DFT results

With r²SCAN+rVV10, we obtain for a 4-layer stack of BN in Ab Bc Ca Ac stacking (stacking notation starts at the bottom, capitals mark anions) (remark: not checked against measurements) an absolute K-point VBM position (referenced to the vacuum above) of -5.850 eV, a layer 1 character of the valence-band maximum (bottom layer = 1) of 100 %, a layer 2 character of the valence-band maximum (bottom layer = 1) of 0.00 %, a layer 3 character of the valence-band maximum (bottom layer = 1) of 0.00 %, a layer 4 character of the valence-band maximum (bottom layer = 1) of 0.00 % and an E$_{CBM}$(M) − E$_{vac}$ (top side) of -1.179 eV.

With r²SCAN+rVV10//PBE0-D3(BJ), we obtain for the gas-phase reaction Sc(MeCp)3 → Sc(cyclo[C(CH2)CHCHCHCH])(MeCp) + MeCpH (MeCpH: 1-methylcyclopentadiene) (remark: not checked against measurements) a reaction enthalpy Δ$_r$H at T = 298 K of 198.3 kJ/mol.

With DFT-PBEsol, we obtain for wurtzite Al0.67Sc0.33N with Zn on 6.25% of the cation sites and compensating vacancies on 2.08% of the N sites (stress-free, one quasi-random Al29Sc16Zn3N47 cell, lowest unconstrained path found for polarization reversal in 48 formula units) (remark: not checked against measurements) a polarization reversal barrier of 59.4 meV per formula unit.

Calculations on the mean spectrum of 8 random O atoms in non-crystalline In–Ga–Zn oxide with [In]:[Ga]:[Zn] = 1:1:2 (defect-free quenched configuration #2, spectral broadening 1 eV, measured ZnO peak used as the energy calibration standard) with r²SCAN with a full core hole (remark: not checked against measurements; a learned potential made the glass) yield a height of the only peak in the O K-edge absorption cross-section of 0.91 Mb.

With HSE06 on r²SCAN geometries, we obtain for an O atom (bonded to 1 In, 1 Ga and 1 Zn; 3.23 Å from the defect) at an O vacancy (charge 0; the missing O was bonded to 2 In and 2 Zn; nearest metals In at 1.7 Å, Zn at 1.9 Å, In at 2.1 Å, Zn at 2.1 Å and Ga at 3.4 Å) in a-InGaZnO$_4$ at a low density of 5.24 g/cm³ (remark: such values missed their lab check; a learned potential made the glass) an oxygen-17 quadrupolar coupling C_Q of 4.74 MHz.

With rev-vdW-DF2//r²SCAN+rVV10, we obtain for the reaction C(CH3)3* → H* + CH2C(CH3)2(g) (β-hydride elimination; the group's β H atom goes to a surface Si atom that is two bonds from its site) at the two atoms of one dimer (Si-C(CH3)3 and Si-H) on clean Si(001)-(2×1) apart from the reaction site (surface supercell of 2.36 nm²) (remark: not checked against measurements; a state with two lone dangling bonds may have a lower, spin-polarized form) an activation barrier of 1.80 eV, an E$_a$,rev (from adsorbed products) of 1.03 eV and an overall barrier height, largest energy difference between any state and a later, higher one, counting desorption of 1.85 eV.

With harmonic transition-state theory on rev-vdW-DF2, we obtain for the reaction Ti(C2H5)CpCl2* → Ti(C2H4)CpCl2* + H* on Al-terminated Al3Ti(110) (remark: this method missed its lab check on barriers; a bond is so stretched that an adsorbate may be little more than its pieces; the barrier may be too low, as DFT didn't follow the whole path; the barrier may be far too high, as the path may not begin at the reactant's lowest pose) a log10 of the rate constant of the forward reaction in s⁻¹ at 200 °C of 3.8, a log10 of the rate constant of the forward reaction in s⁻¹ at 300 °C of 5.3 and a log10 of the rate constant of the forward reaction in s⁻¹ at 400 °C of 6.4.

With r²SCAN on HSE06 geometries, we obtain for a Cu dopant on a Ti site in rutile TiO$_2$ (charge +2, spin 5/2, about C1 symmetry, nucleus: O with 3 Ti at 1.91 to 2.03 Å, 3.51 Å from the atom with the most spin, mean of 2 alike) (remark: a lower, rearranged state exists) a N↑ − N↓ in the atom's Voronoi cell of 0.042 electrons.

With HSE06-D3(BJ)//r²SCAN+rVV10, we obtain for the reaction O-H* + HfCpCl3 → O-Hf(C5H5)Cl2* + HCl (HfCpCl3 = trichloro(cyclopentadienyl)hafnium) at a full inhibitor layer of bis(dimethylamino)dimethylsilane (bound by SiMe2(NMe2)2 + H* → SiC4H12N* + C2H7N; 2.1 per nm²), less one molecule per cell, on amorphous SiO$_2$ film surface with an areal OH density of 4.1/nm² (supercell area of 1.45 nm²) (remark: not checked against measurements; one patch of a glass that a learned potential made; the reference layer relaxed to a lower form; the slab has a lower form) an E$_{TS}$ relative to the separated reactants of -0.16 eV, an activation barrier relative to the adsorbed state of 0.69 eV, a shift of the transition-state energy by the inhibitor, inhibited less uninhibited surface, each at its best site of 0.34 eV, a reaction energy from the separated reactants to the adsorbed products of -0.59 eV and a ΔE$_{rxn}$ (separated reactants → separated products) of -0.26 eV.

Calculations on CCHCHCHC adsorbed on Si-terminated TaSi2(10-12) with rev-vdW-DF2 (remark: this method missed its lab check) yield an E$_f$ (vs. CH$_4$(g), H$_2$(g)) of 5.36 eV.

Calculations on an isolated pair of neutral Sn and Pb atoms (lowest electronic state found, spin-unrestricted) with scalar-relativistic r²SCAN yield a number of excess majority-spin electrons at a distance of 1.6 Å of 0.00, a number of excess majority-spin electrons at a distance of 1.8 Å of 0.00, a number of excess majority-spin electrons at a distance of 2 Å of 0.00, a number of excess majority-spin electrons at a distance of 2.2 Å of 2 and a number of excess majority-spin electrons at a distance of 2.4 Å of 2.

Calculations on OsW$_2$B$_2$ (space group Pnnm, No. 58) (geometry optimized at the r²SCAN level, axis convention c < a < b) with PBEsol + Boltzmann transport with a constant relaxation time (remark: the same calculation in r2SCAN missed its lab check on Hall coefficients for a constant mean free path; the mean Hall coefficient's sign depends on the scattering that is assumed) yield an ordinary Hall effect (OHE) coefficient in a weak a-axis magnetic field at 295 K (negative for electrons) of -0.484 ×10⁻¹⁰ m³/C, an initial slope dρ_H/dB of the ordinary Hall resistivity for B ∥ b at 295 K (negative if electron-like) of -0.539 ×10⁻¹⁰ m³/C, a weak-field ordinary Hall constant at 295 K for a c-axis field (positive if hole-like) of -0.286 ×10⁻¹⁰ m³/C and an ordinary Hall effect (OHE) coefficient averaged over orientations at 295 K (weak field, negative for electrons) of -0.436 ×10⁻¹⁰ m³/C.